Calculated properties

Crystal  Symmetry  System  Functional  Remark  Result
MoO₂I₂ adsorbed on Mo(321) with an Si precoverage of 5.4 nm⁻²  -  1.11 nm² cell  rev-vdW-DF2  it may split as it lands  length of the longest Mo-O bond within the adsorbed species 2.17 Å
HfZrO₄ (hafnium zirconate)  Pc  nitrogen–lanthanum complex (N_O–La_Hf), polar orthorhombic phase, Hf and Zr in alternate (001) planes, charge 0, on the O site with 2 Hf at 2.12 to 2.24 Å and 2 Zr at 2.15 to 2.26 Å, atom: N with 1 O at 1.52 Å, 1 Hf at 2.14 Å, 2 Zr at 2.14 to 2.40 Å and 1 La at 2.50 Å, part of the defect  HSE06 ΔSCF on r2SCAN geometries  such values missed their lab check  N 1s XPS chemical shift vs. N on the O site (q = -1) 3.08 eV
amorphous In-Ga-Zn-O (In:Ga:Zn = 3:2:1)  -  Ga atom (bonded to 5 O; 3.91 Å from the defect) at an O vacancy holding two H (charge +2; as one H on metal and a hydroxyl; the missing O was bonded to 2 In and 2 Ga; nearest metals Ga at 1.7 Å, In at 2.3 Å, In at 2.4 Å, Ga at 2.6 Å and In at 3.5 Å)  HSE06 on r2SCAN geometries  such values missed their lab check; a learned potential made the glass  NQCC C_Q for Ga-71 -11.4 MHz
an O vacancy with added H near the interface of Si4O5N2 on Si(001)  -  1.5 Å into the amorphous Si4O5N2 from interface 1  hybrid DFT (HSE06)  one site in one model; the passivant doesn't stay bonded at the defect  net spin moment, q = -1 0.00 μ_B; shortest bond distance from the H atom, to a neighbouring Si, charge state -1 1.473 Å; IAO-based partial atomic charge on H at total charge -1 -0.12 e
free-standing wurtzite (P6_3mc) ZnO(0001) slab with 6 cation layers  -  2×2 cell, with 4 × (OH⁻ added on the positive face and H⁺ added on the negative face) per 36 Å² cell  r2SCAN on r2SCAN+rVV10 geometries  not checked against measurements; unsure, as the film's gap is nearly or fully closed in r2SCAN+rVV10; without spin, though a triplet is lower in r2SCAN+rVV10; includes the effect of the field from its faces' net charge  slab energy in excess of the bulk crystal and free H₂O at 0 K, divided by the total area of both surfaces 1.171 J/m²; energy above the bulk hexagonal wurtzite phase (P63mc) plus free H₂O at 0 K 220.3 meV per cation
Pt on Ta's site in amorphous Ta50C25N25  -  mean over sites  DFT (r2SCAN)  a learned potential made the glass  net Bader charge of Pt -0.53 e; Bader atomic volume of Pt 19.3 Å3; Pt magmom 0 μ_B; nearest-neighbour distance from Pt 2.11 Å
reaction Al(dmap)* → Al* + dmap* on Al/Cu-terminated θ-CuAl2(101)  -  dmap: 1-dimethylamino-2-propoxide  harmonic transition-state theory on RPBE//rev-vdW-DF2  the saddle has no imaginary mode on a rigid slab  log10 of the rate constant of the forward reaction in s⁻¹ at 200 °C 3.5; log10 of the rate constant of the forward reaction in s⁻¹ at 300 °C 5.2; log10 of the rate constant of the forward reaction in s⁻¹ at 400 °C 6.4; log10 of the backward rate constant in site⁻¹ s⁻¹ at 300 °C and unit coverages 10.1
a bilayer of ZrSSe (Se-Zr-S from the bottom) on PtSe2 midway between AbC AbC and AbC BcA stacking  -  sites lettered from the bottom, anions in capitals, strained to a common lattice  optB86b-vdW  not checked against measurements  potential step (top vacuum minus bottom vacuum) -31.7 mV
tetragonal SrTiO3  I4/mcm  Pt on Ti's site, charge +1, spin 1/2, about C1 symmetry, nucleus: O with 1 Pt at 1.94 Å, 1 Ti at 2.04 Å and 3 Sr at 2.66 to 2.78 Å, 1.94 Å from the atom with the most spin  hybrid DFT (HSE06)  some of the distortion may be the host's own  p-orbital spin population in the atom's PAW sphere 0.095 electrons
reaction CoCp(CO)2* → CoCp(CO)* + CO* on Co/Si-terminated CoSi(100) precovered with 2.6 N(CH3)2 per nm²  -  1.56 nm² cell  harmonic transition-state theory on r2SCAN+rVV10//rev-vdW-DF2  the same calculation in rev-vdW-DF2 missed its lab check on clean surfaces' barriers; the energy of spin polarization is rev-vdW-DF2's; an adsorbed state may be short-lived; no saddle, as the path falls straight to the products; the slab's lower magnetic state isn't used; may be too fast, as any rise to the separated fragments isn't counted  log10 of the rate constant of the forward reaction in s⁻¹ at 200 °C 9.8; log10 of the rate constant of the forward reaction in s⁻¹ at 300 °C 10.5; log10 of the rate constant of the forward reaction in s⁻¹ at 400 °C 10.9
MoP (molybdenum monophosphide)  P6̄m2  (112̄0) slab, WC-type structure, 16.2 Å slab, cut between atomic planes 1.62 Å apart, with Mo and P outermost on both sides, reconstructed in a cell of 3.18 × 11.21 Å, on one of the slab's two faces, for the P atom 1.91 Å below the outermost atom  DFT (r2SCAN)  r2SCAN probably overstates the clean faces' magnetism; may depend on the slab's thickness  q_Bader -0.79 e; shortest P-Mo interatomic distance 2.407 Å
Zr-doped Zn₂SnO₄ (P₄₁₂₂), 12.5% Zr_Zn, 3.1×10²¹ cm⁻³  -  periodic array of neutral dopants, site beside 4 O, at the undoped r2SCAN lattice, site symmetry 1, no spin-orbit coupling  TASK on r2SCAN geometries  not checked against measurements; the host is distorted throughout the cell; another form is close in energy, and other methods may prefer it  shift of the lowest VBM sublevel (doped − undoped) -0.222 eV; spectral weight carried by the lowest component of the split valence band maximum 15 %; energy of the second-lowest VBM-derived level in the doped crystal relative to the undoped VBM -0.049 eV; spectral weight w of the second-lowest-lying state split from the VB edge 24 %; shift upon doping of the third-lowest split VB-edge level 0.024 eV; weight of the third-lowest level split from the VBM 24 %
Cu  Fm-3m  ordered alloy with Li on 1 of 16 Cu sites, neutral Cu15Li cell of symmetry Im-3m, in tension along [110], other stresses relaxed  DFT (r2SCAN)  -  true stress σ at a tensile strain of 8.8% 4.80 GPa; true stress σ at a tensile strain of 10% 4.27 GPa
hexagonal gallium mononitride  -  vacancy–silicon complex (V_Ga–Si_Ga), net spin 1 μB at charge -1 and 0 μB at charge -2  DFT (r2SCAN)  such values missed their lab check  Franck–Condon energy E_FC in final charge state -1, from the ground-state geometry of initial charge state -2 0.35 eV; Huang-Rhys parameter for charge state -1, from the relaxed geometry of charge state -2 7.9; ħω_eff, charge state q = -1, along the -1/-2 configuration coordinate 33 meV; Franck–Condon energy E_FC in final charge state -2, from the ground-state geometry of initial charge state -1 0.51 eV; Huang-Rhys parameter for charge state -2, from the relaxed geometry of charge state -1 11; ħω_eff, charge state q = -2, along the -1/-2 configuration coordinate 40 meV
amorphous ZrO₂/amorphous Al₂O₃ heterostructure  -  O atom (bonded to 1 Al at 1.76 Å and 2 Zr at 2.00 to 2.39 Å; 2.1 Å from the defect's centre; 0.4 Å into the amorphous ZrO2 from the interface) at an O vacancy (charge +1; spin moment 1 μB; 0.5 Å into the amorphous Al2O3 from the interface) in a stack  r2SCAN ΔSCF on HSE06 geometries  atoms' shifts narrowly missed their lab check; one small model of the interface; the mean of any spin-split line  O 1s CLS vs. mean BE inside defect-free a-ZrO₂ 0.84 eV
amorphous In2O3  -  O atom (bonded to 3 In; 3.26 Å from the defect) at interstitial H (charge -1; as H on metal; nearest metals In at 1.8 Å, In at 2.0 Å, In at 2.9 Å, In at 3.1 Å and In at 3.1 Å)  LAK on r2SCAN geometries  such values missed their lab check; a learned potential made the glass; usually not the lowest form at this charge; includes a lasting rearrangement of the glass  ¹⁷O C_Q 3.39 MHz
F diffusion along the coincidence interface of Ir(111) with O-terminated α-quartz SiO2(0001)  -  matched at 13:4 surface cells, rotated by 13.9°, SiO2 strained by -0.4% and -0.4%  DFT (PBEsol)  the same calculation in r2SCAN missed its lab check; an idealized interface; metastable, as the host can rebuild around the defect; some host atoms leave their sites in the lowest form; the defect probably lies lower away from the interface  segregation energy referenced to the solute's lowest-energy site in bulk Ir (negative values favor segregation) -4.17 eV
Si dangling bond (backed by three C) with added S near the interface of nitrided SiO2 on the polar faces of 4H-SiC  -  0.7 Å into the 4H-SiC from interface 1, the Si face, (0001), of 4H-SiC against nitrided SiO2  hybrid DFT (HSE06)  one site in one model; its depth differs with its charge  net spin moment, q = -1 0.00 μ_B; shortest bond distance from the S atom, to a neighbouring Si, charge state -1 2.000 Å; IAO-based partial atomic charge on S at total charge -1 -0.68 e
amorphous In-Ga-Zn-O (In:Ga:Zn = 1:1:2)  -  Zn atom (neighbours O at 1.94, 1.98 and 2.08 Å; H at 1.66 Å; nearest metal Zn at 2.68 Å; 1.66 Å from the defect) at an O vacancy holding one H (charge +1; as H on metal; the missing O was bonded to 1 In and 2 Zn; nearest metals Zn at 1.9 Å, Zn at 1.9 Å, In at 2.8 Å, Ga at 3.2 Å and Ga at 3.4 Å)  DFT (r2SCAN)  such values missed their lab check; a learned potential made the glass  nuclear quadrupole coupling constant C_Q of ⁶⁷Zn 18.9 MHz; asymmetry parameter of the nuclear quadrupole interaction 0.58
interfacial Ru at coincident Mo(110)/3C-SiC(111) (Si-terminated)  -  one solute atom per 0.84 nm², matched at 6:5 surface cells, rotated by 19.5°, SiC strained by 2.3% and 0.2%  DFT (r2SCAN)  this method missed its lab check; an idealized interface, with no sites tried inside the SiC  Rice-Wang change in work of separation per solute atom, solute on the Mo fracture surface (negative if embrittling) -0.21 eV; change in the Griffith work of interfacial separation due to the solute (solute on the Mo fracture surface) -0.04 J/m²
gaseous Ta(C5H15N2Si)(NtBu)(NMe2)2 (C5H15N2Si has SMILES CN(C)[N-][Si](C)(C)C)  -  from the crystal with space group P21/c, 8 formula units per primitive cell  rev-vdW-DF2  -  μ 2.84 D; average Ta–N bond length 2.055 Å
amorphous GaZnO_x (Ga/Zn = 1/1)  -  O atom (neighbours Ga at 1.91 Å (which has 5 O), Zn at 1.96 Å (4 O), Zn at 1.97 Å (4 O), Zn at 2.29 Å (4 O)), defect-free, quenched sample 3, 1 eV broadening, energy scale calibrated to ZnO's measured peak  r2SCAN with half a core hole  such values missed their lab check; a learned potential made the glass  onset energy of the oxygen K-edge NEXAFS spectrum at the 0.25 Mb level 532.23 eV; E_centroid (O K-edge XAS, 528–548 eV) 538.71 eV; X-ray energy at which the O K-edge absorption has its only peak 535.7 eV
a shorted capacitor of polar (Pca21) ZrO2 (001) between SrO-ended SrVO3(001) electrodes  -  8 cation planes thick, cubic perovskite SrVO3 strained to fit the film, abrupt single-domain model, polarization counted from cubic fluorite  HSE06 band edges on the r2SCAN+rVV10 line-up  this method missed its lab check; the electrode is strained by up to 6.3%; sensitive to spin  n-type SBH (polarization away from the interface) 1.85 eV; Φ_n (P pointing toward the interface) 2.42 eV; φ_Bp at the interface where P points from the electrode into the film 3.69 eV; φ_Bp at the interface where P points from the film into the electrode 3.12 eV
aqueous cleavage of the Si-O bond of Si(CH₂OH)(OH)₂-OSiH₃ (a cluster model of a low-k film or a silane's monolayer) by acid hydrolysis with H₃O⁺  -  3 further explicit waters, etchant at 1 mol/L, associative path  ωB97M-V/SMD//B3LYP-D4  this method missed its lab check; in ωB97M-V/SMD it lies below a neighboring minimum, so is no barrier from that side; probably too high, as the hydronium must stay beside the bond  relative Gibbs free energy of TS1 (Si-O bond forming and 2 H transfers, 25 °C, separated reactants set to zero) 77.3 kJ/mol; relative Gibbs energy of TS2 (Si-O cleavage and H transfer, 25 °C, separated reactants = 0) 76.7 kJ/mol
NiSi₂ (nickel disilicide)  Fm3̄m  cobalt diffusing by the vacancy mechanism, on Ni's site, paired with a vacancy of Ni, rich limits set by the pure elements or spontaneous vacancies, ignoring other compounds  DFT (r2SCAN)  this method missed its lab check; an upper bound; diffusion in real samples may be far faster  E_a for diffusion, equilibrium c_v, Ni-rich 5.84 eV; E_a for diffusion, equilibrium c_v, Si-rich 5.50 eV
amorphous InZnO_x (In/Zn = 2/1)  -  O atom (bonded to 3 In and 1 Zn at 1.88 to 2.24 Å), defect-free, quenched sample 8  HSE06 on r2SCAN geometries  such values missed their lab check; a learned potential made the glass  ¹⁷O C_Q -2.27 MHz
clean Ta(110)  -  C atom (in C14H17Ru; bonded to 3 C and Ru; one of 2 alike) of reacted Ru(EtCp)2 (split into C14H17Ru (on Ta) and H (on Ta)), coverage 0.81 per nm²  RPBE ΔSCF on r2SCAN+rVV10 geometries  not checked against measurements; other products may be lower  core-level C 1s binding-energy shift (relative to C bonded to 3 C and Ru in gaseous Ru(EtCp)2, after adding the adsorbate-free surface's work function) -0.69 eV
a shorted capacitor of polar (Pca21) ZrO2 (001) between RuAl(110) electrodes  -  8 cation planes thick, CsCl-type RuAl strained to fit the film, abrupt single-domain model, polarization counted from cubic fluorite, polarized from bottom to top, with one O moved from the film's outermost layer into the electrode at the top interface, one per 80 Å², neutral cell, planes counted from the interface that the polarization points away from  r2SCAN+rVV10  not checked against measurements  layer-resolved defect-induced band shift vs. E_F (cation layer 7) -0.27 eV; layer-resolved defect-induced band shift vs. E_F (cation layer 8) -0.20 eV
gaseous WO2(OtBu)2  -  name: bis(tert-butoxo)dioxotungsten  ωB97X-D3(BJ)  -  zero-point energy 7.080 eV
clean Ag(111)  -  ordered monolayer of the phosphonic acid C18H39O3P (R-PO(OH)2 → RPO3* + H2, R = octadecyl), 3.97 molecules per nm², 2 per cell  rev-vdW-DF2  this kind of calculation missed its lab check  d_SAM (top uncoated-surface atom to top adsorbate atom, excl. H) 18.9 Å
freestanding (0001)-oriented α-Al₂O₃ (corundum structure, R3̄c) film 7 cation layers thick  -  indexed on a 4.8 × 4.8 × 13.0 Å cell, 2×2 cell, bare, doped with 1 Ga for Al per 78 Å² cell, dopants in the outermost cation layer  one-shot HSE06 on r2SCAN+rVV10 orbitals and geometries  the same calculation in r2SCAN+rVV10 missed its lab check  Ga segregation energy relative to the film center, negative when favorable -0.591 eV per Ga
amorphous InGaO_x (In/Ga = 1/5)  -  O atom (bonded to 3 Ga; 3.00 Å from the defect) at an O vacancy holding one H (charge -1; as H on metal; the missing O was bonded to 1 In and 2 Ga; nearest metals Ga at 1.8 Å, In at 2.1 Å, Ga at 2.1 Å, Ga at 3.4 Å and Ga at 3.6 Å)  DFT (r2SCAN)  such values missed their lab check; a learned potential made the glass; metals trap two of the electrons, and in HSE06 such forms are almost never as stable as charge +1  ¹⁷O C_Q 4.54 MHz; asymmetry parameter of the nuclear quadrupole interaction 0.49